Task: estimate the MEAM (force field) result for L12 Pt₃V (111) (11.3 Å thick layer).
Answer: surface energy σ 2.05 J m⁻²

Q: What does DFT-PBEsol give for the (010) surface of WMo in Pmm2 (15.6 Å film)?
A: The surface energy σ is 3.34 J m⁻².

Task: estimate the DFT-PBEsol result for ZnSiN₂ (112̄0) in R3m (9.2 Å thick layer).
Answer: surface energy σ 1.19 J m⁻²

Q: What does WC give for chalcopyrite MgSiAs₂ (110) (8.4 Å thick layer) (remark: doubtful: it includes the strain energy of another functional's geometry)?
A: The surface energy σ is 0.73 J m⁻².

Q: What does DFT-PBE give for tetragonal AgO (001) (4.6 Å thick layer) (remark: doubtful: it includes the strain energy of another functional's geometry)?
A: The surface energy σ is 0.87 J m⁻².

Task: estimate the DFT-r2SCAN result for rock-salt HfN (001) (4.5 Å thick layer) (remark: doubtful: it includes the strain energy of another functional's geometry).
Answer: surface energy σ 1.67 J m⁻²

Q: What does SevenNet-0 (machine-learned potential) give for Ni₂PI (010) in Cm (3.7 Å thick layer)?
A: The surface energy σ is 0.35 J m⁻².

Task: estimate the DFT-PBE result for Zn₂NCl (100) in Pna2₁ (9.1 Å thick layer) (remark: doubtful: it includes the strain energy of another functional's geometry).
Answer: surface energy σ 0.74 J m⁻²

Q: What does DFT-PBE give for SnSi₃CGe₃ (010) in Cm (5.8 Å thick layer) (remark: doubtful: it includes the strain energy of another functional's geometry)?
A: The surface energy σ is 1.00 J m⁻².

Q: What does MACE-MPA-0 (machine-learned potential) give for IrWO₄ (010) in Cmmm (13.5 Å thick layer)?
A: The surface energy σ is 0.83 J m⁻².

Q: What does DFT-PBE give for alpha-cristobalite GeO₂ (001) in P4₁2₁2 (7.3 Å thick layer)?
A: The surface energy σ is 1.36 J m⁻².

Q: What does DFT-PBEsol give for the (10-10) surface of PdNiSi in P-62m (5.3 Å film) (remark: doubtful: it includes the strain energy of another functional's geometry)?
A: The surface energy σ is 2.18 J m⁻².

Q: What does EAM (force field) give for AuPd (101̄0) in R3̄m (5.7 Å thick layer)?
A: The surface energy σ is 1.38 J m⁻².

Task: estimate the PET-MAD-S 1.6 (machine-learned potential) result for Al₂CuAg (100) in Imm2 (8.7 Å thick layer).
Answer: surface energy σ 1.17 J m⁻²

Task: estimate the MACE-MPA-0 (machine-learned potential) result for the (001) surface of CoP in Pnma (5.5 Å film).
Answer: surface energy σ 1.52 J m⁻²

Task: estimate the DFT-PBEsol result for SnGeO₄ (001) in P2₁/c (7.6 Å thick layer).
Answer: surface energy σ 1.49 J m⁻²

Task: estimate the DFT (LDA) result for the (110) surface of fluorite CdF2 in Fm-3m (11.2 Å film).
Answer: surface energy σ 0.75 J m⁻²

Task: estimate the MACE-MPA-0 (machine-learned potential) result for the (111) surface of GdPt3 in Pm-3m (9.4 Å film).
Answer: surface energy σ 1.37 J m⁻²

Q: What does DFT-PBEsol give for PtCu (110) in P4/mmm (3.9 Å thick layer) (remark: doubtful: it includes the strain energy of another functional's geometry)?
A: The surface energy σ is 2.21 J m⁻².

Task: estimate the MEAM (force field) result for L10 PtFe (110) (5.7 Å thick layer).
Answer: surface energy σ 2.76 J m⁻²

Q: What does DFT-PBEsol give for FeNi (112̄0) in P6̄m2 (7.4 Å thick layer)?
A: The surface energy σ is 2.62 J m⁻².

Task: estimate the DFT (LDA) result for AlSc₂ (112̄0) in P6₃/mmc (7.3 Å thick layer) (remark: doubtful: it includes the strain energy of another functional's geometry).
Answer: surface energy σ 1.49 J m⁻²

Task: estimate the PET-OMAD-S (machine-learned potential) result for the (001) surface of TiGeSi in C2/c (6.5 Å film).
Answer: surface energy σ 1.83 J m⁻²

Q: What does DFT-r2SCAN give for the (100) surface of BiSi2NbO8 in I-4m2 (6.8 Å film)?
A: The surface energy σ is 0.57 J m⁻².